Calculated properties

| formula | system | method | remark | result |
|---|---|---|---|---|
| model SiOCH: methylated a-SiO₂, 2.8 Si-CH₃ nm⁻², 1.4 OH nm⁻² | reaction O-H* + SiH3(NSi2H6) → O-SiH2(NSi2H6)* + H2, surface cell area 1.45 nm² | r2SCAN+rVV10 | one patch of a glass that a learned potential made; the slab may have a lower form | Si-O distance of the bond formed in the reaction, in the product geometry 1.64 angstrom |
| Si(100)-2×1 with the dangling bond of every dimer atom saturated by one F | etch step (*Si)2(*SiF)SiF + H2O(g) → (*Si)2SiF(OH) + *SiHF (H2O breaking the Si-Si dimer bond), cell area 1.18 nm² | r2SCAN+rVV10 | - | final-state length of the newly formed Si–O bond 1.63 angstrom; final-state length of the newly formed Si–H bond 1.47 angstrom |
| amorphous Si₃N₄ film surface with NH₂ and NH site densities of 4.3 and 4.3 nm⁻², respectively | reaction NH2* + tBuCOOH → O2CtBu* + NH3 (tBuCOOH = pivalic acid), surface cell area 1.16 nm² | r2SCAN+rVV10 | its edge-sharing tetrahedra may be unusually reactive; one patch of a glass that a learned potential made; the slab has a lower form | Si-O distance of the bond formed in the reaction, in the product geometry 1.69 angstrom |
| amorphous Al2O3 with 7.2 OH per nm² | reaction O-H* + SiMe(NMe2)3 → O-SiMe(NMe2)2* + HNMe2 (SiMe(NMe2)3 = tris(dimethylamino)(methyl)silane), 1.11 nm² cell | r2SCAN+rVV10 | one patch of a glass that a learned potential made; the slab has a lower form | Si-O distance of the bond formed in the reaction, in the product geometry 1.64 angstrom |